Computed values

1. monoclinic HfO2 in P21/c, interstitial Hf, charge +2, atom: Hf with 7 O at 2.05 to 2.26 Å, 4.2 Å from the defect: r2SCAN ΔSCF (remark: such values missed their lab check, which had only other elements; the frozen core may make Hf's shifts 10 to 20% too large) initial-state Hf 4f binding-energy shift with respect to the pristine crystal 0.53 eV